Simulation summary

formula	symmetry	method	result
ZrVI6	P-31m	r2SCAN+U+rVV10	VB1–VB2 splitting in the spin channel of the VBM 0.00 eV
SrLaPd4Si4	P4/mmm	DFT (r2SCAN)	real permittivity ε′ at 633 nm -6.1; imaginary permittivity ε″ at 633 nm 8.2
TiCoRuGa	F-43m	DFT (r2SCAN)	reflectance at a wavelength of 450 nm 57 %; reflectance at a wavelength of 550 nm 51 %; reflectance at a wavelength of 633 nm 54 %; reflectance at a wavelength of 650 nm 55 %
ordered Hf0.75Ti0.25O2	P-1	DFT (r2SCAN)	second-order elastic constant C45 -11.2 GPa; second-order elastic constant C46 -0.5 GPa; second-order elastic constant C56 23.3 GPa
RbBa2PaS5	Immm	r2SCAN+rVV10	electron effective mass mn* (density of states) 7.6 mₑ; Nc at 300 K 5.3e+20 per cm³; splitting between the lowest and second-lowest conduction bands 0.01 eV; effective mass (holes) 1.5 mₑ; m*_DOS,h 4.0 mₑ; effective density of states in the valence band at 300 K 2e+20 per cm³
Fe2CoAl2B2	Cmmm	DFT (r2SCAN)	number of electrons in occupied 3d states per Fe atom 6.8; occupied Fe 3d band centre relative to EF -3.05 eV; number of electrons in occupied 3d states per Co atom 8.1; occupied Co 3d band centre relative to EF -2.28 eV; number of electrons in occupied 3p states per Al atom 2.3; occupied Al 3p band centre relative to EF -4.73 eV
Hf2AgZn16	R3m	DFT (r2SCAN)	average volume per atom 14.7 A^3/atom
NaBeCrTe3	Cmcm	r2SCAN+rVV10	average volume per atom 25.0 A^3/atom
La3AuGe2	Pnma	DFT (r2SCAN)	magnetic moment per atom 0.30 μ_B/atom
C20H24CuN18O8	P-1	r2SCAN+rVV10	number of electrons in occupied 3d states per Cu atom 9.2; occupied Cu 3d band center relative to the valence band maximum -2.27 eV; number of electrons in occupied 2p states per C atom 2.7; occupied C 2p band center relative to the valence band maximum -5.09 eV; number of electrons in occupied 2p states per O atom 4.6; occupied O 2p band center relative to the valence band maximum -3.45 eV
TlCuMnS3	P21/m	hybrid DFT (HSE06)	calculated band-gap energy 0.00 eV
manganese(II) metaphosphate	C2/c	r2SCAN+U	number of electrons in occupied 3d states per Mn atom 5.1; occupied Mn 3d band center relative to the valence band maximum -1.83 eV; number of electrons in occupied 3p states per P atom 1.1; occupied P 3p band center relative to the valence band maximum -7.01 eV; number of electrons in occupied 2p states per O atom 5.0; occupied O 2p band center relative to the valence band maximum -4.39 eV